{"compound": "Si(111), with one F on each top Si atom", "system": "etch step (*Si)2SiF2 + HCl(g) → (*Si)SiClF2 + *SiH (HCl breaking the Si-Si back bond; once the site has reacted with 1 F2), 1.15 nm² cell", "method": "rev-vdW-DF2//r2SCAN+rVV10", "remark": "r2SCAN+rVV10 missed its lab check on barriers; an adsorbed atom starts beneath the surface", "activation energy Ea with respect to the adsorbed reactant state [eV]": 1.37, "ETS (relative to separated reactants) [eV]": 1.23, "overall reaction barrier, taken as the greatest climb from any state to one after it [eV]": 1.37}
{"compound": "bare Al2O3(0001) (α phase)", "system": "reaction HfCl3* → HfCl2* + Cl* (further dissociation; following HfCl4 → HfCl3* + Cl*; the grafted Hf is bonded to three O of the surface), 1.37 nm² cell", "method": "HSE06-D3(BJ)//r2SCAN+rVV10", "remark": "not checked against measurements; a lower path may exist", "E_act, measured from the start of the reaction coordinate [eV]": 2.66, "ΔE‡_rev [eV]": 1.00}
{"compound": "β-Si3N4(0001) with 6.0 NH2 and 6.0 NH per nm²", "system": "etch step (*N)2SiF2 + NH3(g) → (*N)SiF2(NH2) + *NH (NH3 breaking the Si-N back bond; once the site has reacted with 1 HF; the site also has a dative bond to *NH2), 1.50 nm² cell", "method": "ωB97M-V//r2SCAN+rVV10", "remark": "r2SCAN+rVV10 missed its lab check on barriers", "energy barrier from the adsorbed state [eV]": 1.58, "ETS relative to the separated reactants [eV]": 1.16}
{"compound": "NH2/H-terminated GaN(10-10), with one NH2 per surface Ga and one H per surface N", "system": "reaction N-GaMe2* + H → N-GaMe(CH2)* + H2 (hydrogen abstraction by a radical; following N-H* + GaMe3 → N-GaMe2* + CH4; the grafted Ga is bonded to one N and one NH2 of the surface), 0.99 nm² cell", "method": "rev-vdW-DF2//r2SCAN+rVV10", "remark": "not checked against measurements", "energy barrier measured from the adsorbed state [eV]": 0.23, "TS energy vs. separated reactants [eV]": 0.02, "barrier for the back reaction of the adsorbed products [eV]": 0.34, "maximum uphill energy along the full pathway through desorption, from any state to any later one [eV]": 0.23}
{"compound": "Si(001)-(2×1) with all other surface sites capped by Cl", "system": "reaction H* + H* → H2(g) (recombinative desorption) at the two atoms of one dimer (Si-H and Ge-H), 2.36 nm² cell", "method": "ωB97M-V//r2SCAN+rVV10", "remark": "r2SCAN+rVV10 missed its lab check on barriers; a higher saddle may lie on the way; other bonds change too; the surface rearranged as it relaxed", "activation energy [eV]": 2.50, "barrier for the back reaction of the adsorbed products [eV]": 0.64}
{"compound": "clean (110) surface of W", "system": "reaction RuCp2 → Ru(C5H5)* + C5H5* (dissociative adsorption), 1.13 nm² cell", "method": "RPBE//r2SCAN+rVV10", "remark": "r2SCAN+rVV10 missed its lab check on barriers; a lower path may exist; the saddle may be that of another motion", "energy barrier measured from the adsorbed state [eV]": 1.13, "TS energy vs. separated reactants [eV]": 1.72, "ΔE‡_rev [eV]": 4.15, "effective energy barrier (largest climb from any state to any later state on the path) [eV]": 1.72}
{"compound": "clean (111) surface of Rh", "system": "reaction C5H5* → C5H4* + H* (ligand's decomposition on a metal; following CpH → C5H5* + H), 0.99 nm² cell", "method": "RPBE//r2SCAN+rVV10", "remark": "its electronic state is in doubt; r2SCAN+rVV10's magnetism here may be an artefact", "activation energy [eV]": 1.19, "ΔE‡_rev [eV]": 0.45}
{"compound": "bare anatase TiO2(101) surface", "system": "ligand transfer O* + Hhfac → O-H* + hfac*, which hands hfac to a top Ti atom (originally bonded to 5 O), 1.55 nm² cell", "method": "rev-vdW-DF2//r2SCAN+rVV10", "remark": "not checked against measurements", "energy barrier from the adsorbed state [eV]": 0.04, "ETS relative to the separated reactants [eV]": -0.75, "activation barrier in the reverse direction [eV]": 0.11, "overall activation barrier (maximum energy increase from any state to a subsequent one) [eV]": 0.04}
{"compound": "Ru(0001) (clean surface)", "system": "reaction phenol → C6H5O* + H* (by C-H scission), 1.01 nm² cell", "method": "RPBE//r2SCAN+rVV10", "remark": "r2SCAN+rVV10 missed its lab check on barriers", "reaction barrier from the adsorbed state [eV]": 0.83, "apparent activation energy relative to the separated reactants [eV]": 0.36}
{"compound": "OH-terminated α-cristobalite SiO2(101), 4.9 single SiOH/nm²", "system": "reaction O-H* + SiMe2(NMe2)2 → O-SiMe(NMe2)2* + CH4 (first ligand exchange), 1.63 nm² cell", "method": "r2SCAN+rVV10", "remark": "this method missed its lab check on barriers", "energy barrier measured from the adsorbed state [eV]": 2.03, "TS energy vs. separated reactants [eV]": 1.04, "barrier for the back reaction of the adsorbed products [eV]": 3.18, "maximum uphill energy along the full pathway through desorption, from any state to any later one [eV]": 2.03}
{"compound": "bare TiN(100) surface", "system": "reaction [C2H6N]* + Mo(PhEt)2 → [C2H6N]Mo(PhEt)* + PhEt (Mo(PhEt)2 = bis(ethylbenzene)molybdenum) at a full inhibitor layer of bis(dimethylamino)dimethylsilane (bound by SiMe2(NMe2)2 → SiC4H12N* + C2H6N*; 1.1 per nm²), 1.78 nm² cell", "method": "r2SCAN+rVV10", "remark": "not checked against measurements; from a constrained structure, not a true saddle; the true top may be higher", "reaction barrier from the adsorbed state [eV]": 2.17}
{"compound": "otherwise clean Ge(001)-2×1, with one As atom as the first atom's partner in its dimer", "system": "reaction Cl* + H* → HCl(g) (recombinative desorption) at neighbouring atoms of two dimers in one row (Ge-Cl and Ge-H), 2.56 nm² cell", "method": "r2SCAN+rVV10", "remark": "this method missed its lab check on barriers; no saddle was found", "activation energy [eV]": 2.05}
{"compound": "amorphous Si2N2O (1.7 NH2/nm², 3.4 OH/nm², 3.4 NH/nm²)", "system": "reaction SiCl4 → SiCl3* + Cl*, 1.18 nm² cell", "method": "ωB97M-V//r2SCAN+rVV10", "remark": "r2SCAN+rVV10 missed its lab check on barriers; its edge-sharing tetrahedra may be unusually reactive; one patch of a glass that a learned potential made; the slab has a lower form", "reaction barrier from the adsorbed state [eV]": 0.74, "apparent activation energy relative to the separated reactants [eV]": 0.25}
{"compound": "clean silicon (001) surface with a 2×1 reconstruction", "system": "reaction Ga (adatom) + Si (top layer) → Ga (top layer) + Si (adatom) (an adatom's exchange into the top layer), 2.36 nm² cell", "method": "r2SCAN+rVV10", "remark": "not checked against measurements; a bare dimer is flat rather than buckled in some state", "activation energy [eV]": 1.35, "ΔE‡_rev [eV]": 0.78}
{"compound": "amorphous HfO2 with an areal OH density of 6.7 groups/nm²", "system": "reaction O-HfCl3* + H2O → O-HfCl2(OH)* + HCl (co-reactant's ligand exchange; following O-H* + HfCl4 → O-HfCl3* + HCl; the grafted Hf is bonded to one O and one OH of the surface), 1.19 nm² cell", "method": "HSE06-D3(BJ)//r2SCAN+rVV10", "remark": "r2SCAN+rVV10 missed its lab check on barriers; one patch of a glass that a learned potential made; the barrier may be largely the molecule's release from another site", "energy barrier measured from the adsorbed state [eV]": 0.92, "TS energy vs. separated reactants [eV]": 0.07, "reverse barrier relative to an intermediate state [eV]": 0.21, "maximum uphill energy along the full pathway through desorption, from any state to any later one [eV]": 1.33}
{"compound": "amorphous CaMgSi2O6", "system": "reaction Mg-O + H2O → Mg-OH + H-O of one molecule with one Mg-O bond, at one 1.97 Å bond picked as typical, with the attacked Mg bonded to 6 O, and the leaving O to 1 Si, 1 Mg and 1 Ca at angles of 101° and 129° to the bond", "method": "r2SCAN+rVV10", "remark": "barely checked against measurements; a learned potential made the glass; other bonds change too; probably about 0.2 eV too low, to judge by coupled cluster on molecules; the search is unsure in glasses with a metal; includes the molecule's move from another atom, where it may react more easily; the attacked bond doesn't fully break", "Ea (from the molecule's lowest state next to the bond) [eV]": 1.33}
{"compound": "Mo(110) (clean surface)", "system": "reaction PhCOOH → C7H5O2* + H* (by O-H scission; PhCOOH = benzoic acid), 1.12 nm² cell", "method": "r2SCAN+rVV10", "remark": "this method missed its lab check on barriers", "reaction barrier from the adsorbed state [eV]": 0.66, "apparent activation energy relative to the separated reactants [eV]": -3.58}
{"compound": "pristine monoclinic WO3(001)", "system": "ligand transfer O* + SOCl2 → O-SOCl* + Cl*, which hands Cl to a top W atom (originally bonded to 5 O), 1.08 nm² cell", "method": "ωB97M-V//r2SCAN+rVV10", "remark": "not checked against measurements", "energy barrier from the adsorbed state [eV]": 1.05, "ETS relative to the separated reactants [eV]": 0.07, "overall activation barrier (maximum energy increase from any state to a subsequent one) [eV]": 1.05}
{"compound": "Pt(111) (clean surface)", "system": "reaction SiMe3(NMe2) → SiMe3* + NMe2* (SiMe3(NMe2) = (dimethylamino)trimethylsilane), 1.07 nm² cell", "method": "r2SCAN+rVV10", "remark": "this method missed its lab check on barriers; its electronic state is in doubt", "reaction barrier from the adsorbed state [eV]": 0.98, "apparent activation energy relative to the separated reactants [eV]": -0.57}
{"compound": "clean InAs(001)-β2(2×4)", "system": "reaction AsH3(g) → AsH2* + H* (dissociative adsorption) at the two atoms of one dimer (bare As and bare As), the dimer is a top one, 2.96 nm² cell", "method": "RPBE//r2SCAN+rVV10", "remark": "r2SCAN+rVV10 missed its lab check on barriers; the saddle may be that of another motion", "transition-state energy relative to an intermediate [eV]": 1.28, "TS energy vs. separated reactants [eV]": 1.11, "reverse barrier relative to an intermediate state [eV]": 1.34}
{"compound": "clean (111) surface of Al", "system": "reaction Hf(NMe2)4 → Hf(NMe2)3* + NMe2* (dissociative adsorption), 1.10 nm² cell", "method": "RPBE//r2SCAN+rVV10", "remark": "r2SCAN+rVV10 missed its lab check on barriers; a higher saddle may lie on the way; a lower path may exist; crowded by its periodic images; the saddle covers only part of the step; the saddle may be that of another motion", "energy barrier measured from the adsorbed state [eV]": 0.58, "TS energy vs. separated reactants [eV]": 1.14, "ΔE‡_rev [eV]": 0.04, "effective energy barrier (largest climb from any state to any later state on the path) [eV]": 1.14}
{"compound": "Ta(110) (clean surface)", "system": "reaction aniline → C6H6N* + H* (by C-H scission), 1.23 nm² cell", "method": "rev-vdW-DF2//r2SCAN+rVV10", "remark": "r2SCAN+rVV10 missed its lab check on barriers", "reaction barrier from the adsorbed state [eV]": 0.49, "apparent activation energy relative to the separated reactants [eV]": -2.66}
{"compound": "slab of Ge(111) whose top-layer atoms are each capped with one H", "system": "etch step (*Ge)SiHF2 + HCl(g) → *GeH + SiHClF2(g) (HCl breaking the last Si-Ge back bond), 1.25 nm² cell", "method": "rev-vdW-DF2//r2SCAN+rVV10", "remark": "r2SCAN+rVV10 missed its lab check on barriers", "activation energy Ea with respect to the adsorbed reactant state [eV]": 1.19, "ETS (relative to separated reactants) [eV]": 1.00, "transition-state energy relative to the adsorbed products [eV]": 1.79}
{"compound": "clean Si0.25Ge0.75(001)-(2×1), coherently strained to the Si lattice constant (−3.0%)", "system": "reaction Si2H6(g) → Si2H5* + H* (dissociative adsorption) at the two atoms of one dimer (bare Si and bare Si), 2.36 nm² cell", "method": "HSE06-D3(BJ)//r2SCAN+rVV10", "remark": "r2SCAN+rVV10 missed its lab check on barriers; one random arrangement of the alloy", "energy barrier measured from the adsorbed state [eV]": 0.34, "TS energy vs. separated reactants [eV]": -0.51, "ΔE‡_rev [eV]": 2.13, "effective energy barrier (largest climb from any state to any later state on the path) [eV]": 0.34}